Calculated properties

rhombohedral HfTiSnS6 (hafnium titanium tin sulfide) (R-3, No. 148) (+2.25% [11-20] uniaxial strain) was studied in HSE06+D3, where its calculated smallest direct gap equals 1.518 eV, its energy relative to the unstrained cell equals 3.726 meV/atom and its uniaxial stress, positive in tension equals 2.483 GPa. rhombohedral In3GaTeSe3 (R3m, No. 160) was studied in r2SCAN+D3(BJ), where its volume equals 29.7 Å³ per atom. Within PBEsol, tetragonal Mg4Pd3In intermetallic (P4/mmm, No. 123) ([001] axis strained by +2.4%, remaining dimensions unchanged) (remark: doubtful) is found to have an energy relative to the unstrained cell of 2.474 meV/atom. Within PBEsol, rhombohedral Pt2AgIn4 intermetallic (R-3m, No. 166) is found to have a volume of 21.5 Å³ per atom. Within revPBE0, hexagonal zinc sulphide (P6_3mc, No. 186) is found to have a calculated smallest direct gap of 4.133 eV. Experiment gives ZnS (cubic, F-43m) a band gap of 3.68 eV (298 K). Within LDA, tetragonal Mn2PbAl intermetallic (P4/mmm, No. 123) (remark: doubtful: the cells may differ in a second way, such as a distortion that only some of them made, so their differences needn't come from the stated change) is found to have a largest spin moment on one atom of 3.333 μB. trigonal CsRbCdFeH6 (P3m1, No. 156) (keeping the CsRbMgFeH6 lattice) was studied in r2SCAN, where its calculated band gap equals 1.93 eV. rhombohedral PdPt3Se8 (palladium platinum selenide) (R-3, No. 148) ((0001) in-plane biaxial strain of +1.6%) was studied in optB88-vdW, where its density of states within about 0.4 eV of the Fermi level equals 0.637 states/eV per atom. tetragonal Ir3Pt4Cu intermetallic (P4/mmm, No. 123) was studied in PBEsol, where its bulk modulus equals 299 GPa. Within r2SCAN0, Cu2AlGaSe4 (I-4) is found to have a calculated smallest direct gap of 2.685 eV and a median energy of the optical transitions of 7.113 eV. triclinic In5AlAs2P4 (P1, No. 1) ((010) in-plane biaxial strain of +1%) was studied in GLLB-SC, where its calculated band gap equals 1.34 eV. Ni2Cu3 (Immm) was studied in HSE06 (remark: doubtful), where its spin polarisation near the Fermi level equals -22.10 %.